First-principles data

With transition-state theory on r²SCAN+rVV10 with RPBE's prefactor, we obtain for a single Bi adatom at an A step (with a square microfacet) of Ni(111) (remark: this method missed its lab check on barriers; the prefactor is assumed, and may be tenfold off) a rate constant k(25 °C) per path for descent of the step by the exchange mechanism of 9200 s⁻¹, a rate constant k(100 °C) per path for descent of the step by the exchange mechanism of 380000 s⁻¹, a rate constant k(250 °C) per path for descent of the step by the exchange mechanism of 2.7e+07 s⁻¹ and a rate constant k(400 °C) per path for descent of the step by the exchange mechanism of 2.8e+08 s⁻¹. With transition-state theory on RPBE with r²SCAN+rVV10's prefactor, we obtain for a single Zn atom adsorbed at the B step edge (triangular microfacet) of Al(111) (remark: the same calculation in r2SCAN+rVV10 missed its lab check on barriers; the prefactor is assumed, and may be tenfold off; only a scale, as the barrier is under 3 kT) a rate constant k(25 °C) per path for descent of the step by the exchange mechanism of 3.8e+11 s⁻¹, a rate constant k(100 °C) per path for descent of the step by the exchange mechanism of 5.2e+11 s⁻¹, a rate constant k(250 °C) per path for descent of the step by the exchange mechanism of 7.5e+11 s⁻¹ and a rate constant k(400 °C) per path for descent of the step by the exchange mechanism of 9.2e+11 s⁻¹. Calculations on a single Ir adatom at a B step (with a triangular microfacet) of Zr(0001) with transition-state theory on PBEsol (remark: the same calculation in r2SCAN+rVV10 missed its lab check on barriers; the prefactor is assumed, and may be tenfold off) yield a rate constant k(25 °C) per path for descent of the step by the exchange mechanism of 6.6e+08 s⁻¹, a rate constant k(100 °C) per path for descent of the step by the exchange mechanism of 3.6e+09 s⁻¹, a rate constant k(250 °C) per path for descent of the step by the exchange mechanism of 2.4e+10 s⁻¹ and a rate constant k(400 °C) per path for descent of the step by the exchange mechanism of 7e+10 s⁻¹. With transition-state theory on PBEsol, we obtain for a single Ru adatom at a close-packed step of Nb(110) (remark: the same calculation in r2SCAN+rVV10 missed its lab check on barriers; the adatom is metastable, as it's lower once it enters or rearranges the surface; the prefactor is assumed, and may be tenfold off) a rate constant k(25 °C) per path for descent of the step by the exchange mechanism of 360000 s⁻¹, a rate constant k(100 °C) per path for descent of the step by the exchange mechanism of 7.8e+06 s⁻¹, a rate constant k(250 °C) per path for descent of the step by the exchange mechanism of 2.6e+08 s⁻¹ and a rate constant k(400 °C) per path for descent of the step by the exchange mechanism of 1.8e+09 s⁻¹. With transition-state theory on PBEsol, we obtain for a single Mn adatom at a B step (with a triangular microfacet) of Pt(111) (remark: the same calculation in r2SCAN+rVV10 missed its lab check on barriers; the prefactor is assumed, and may be tenfold off) a rate constant k(25 °C) per path for descent of the step by the exchange mechanism of 290 s⁻¹, a rate constant k(100 °C) per path for descent of the step by the exchange mechanism of 29000 s⁻¹, a rate constant k(250 °C) per path for descent of the step by the exchange mechanism of 5.5e+06 s⁻¹ and a rate constant k(400 °C) per path for descent of the step by the exchange mechanism of 1e+08 s⁻¹. With transition-state theory on RPBE with PBEsol's prefactor, we obtain for a single Rh adatom at an A step (with a square microfacet), with Sn in every second site of its edge, of Rh(111) (remark: the same calculation in r2SCAN+rVV10 missed its lab check on barriers; the added element's arrangement is assumed; the prefactor is assumed, and may be tenfold off) a rate constant k(25 °C) per path for descent of the step by the exchange mechanism of 4e+09 s⁻¹, a rate constant k(100 °C) per path for descent of the step by the exchange mechanism of 1.6e+10 s⁻¹, a rate constant k(250 °C) per path for descent of the step by the exchange mechanism of 7.9e+10 s⁻¹ and a rate constant k(400 °C) per path for descent of the step by the exchange mechanism of 1.9e+11 s⁻¹. Calculations on a single Pd adatom at an A step (with a square microfacet) of Ti(0001) with transition-state theory on PBEsol (remark: the same calculation in r2SCAN+rVV10 missed its lab check on barriers; the program warned about an electronic state; the prefactor is assumed, and may be tenfold off) yield a rate constant k(25 °C) per path for descent of the step by the exchange mechanism of 12000 s⁻¹, a rate constant k(100 °C) per path for descent of the step by the exchange mechanism of 550000 s⁻¹, a rate constant k(250 °C) per path for descent of the step by the exchange mechanism of 4.3e+07 s⁻¹ and a rate constant k(400 °C) per path for descent of the step by the exchange mechanism of 4.8e+08 s⁻¹. Calculations on a single Pd adatom at an A step (with a square microfacet) of Au(111) with transition-state theory on RPBE with r²SCAN+rVV10's prefactor (remark: the same calculation in r2SCAN+rVV10 missed its lab check on barriers; the prefactor is assumed, and may be tenfold off; only a scale, as the barrier is under 3 kT) yield a rate constant k(400 °C) per path for descent of the step by the exchange mechanism of 1.3e+11 s⁻¹. With transition-state theory on r²SCAN+rVV10 with PBEsol's prefactor, we obtain for a lone Pd adatom at a B-type step edge on the Pd(111) surface (remark: this method missed its lab check on barriers; the slab's magnetism may be an artefact; the prefactor is assumed, and may be tenfold off) a rate constant k(25 °C) per path for descent of the step by the exchange mechanism of 2.3e+08 s⁻¹, a rate constant k(100 °C) per path for descent of the step by the exchange mechanism of 1.4e+09 s⁻¹, a rate constant k(250 °C) per path for descent of the step by the exchange mechanism of 1.1e+10 s⁻¹ and a rate constant k(400 °C) per path for descent of the step by the exchange mechanism of 3.5e+10 s⁻¹. With transition-state theory on r²SCAN+rVV10 with PBEsol's prefactor, we obtain for a single Sn adatom at an A step (with a square microfacet) of Hf(0001) (remark: this method missed its lab check on barriers; the slab's magnetism may be an artefact; the prefactor is assumed, and may be tenfold off) a rate constant k(25 °C) per path for descent of the step by the exchange mechanism of 220000 s⁻¹, a rate constant k(100 °C) per path for descent of the step by the exchange mechanism of 5.3e+06 s⁻¹, a rate constant k(250 °C) per path for descent of the step by the exchange mechanism of 2e+08 s⁻¹ and a rate constant k(400 °C) per path for descent of the step by the exchange mechanism of 1.5e+09 s⁻¹. Calculations on a single Hf adatom at an A step (with a square microfacet) of Co(0001) with transition-state theory on r²SCAN+rVV10 with RPBE's prefactor (remark: this method missed its lab check on barriers; the prefactor is assumed, and may be tenfold off) yield a rate constant k(25 °C) per path for descent of the step by the exchange mechanism of 2.4e+08 s⁻¹, a rate constant k(100 °C) per path for descent of the step by the exchange mechanism of 1.4e+09 s⁻¹, a rate constant k(250 °C) per path for descent of the step by the exchange mechanism of 1e+10 s⁻¹ and a rate constant k(400 °C) per path for descent of the step by the exchange mechanism of 3.1e+10 s⁻¹.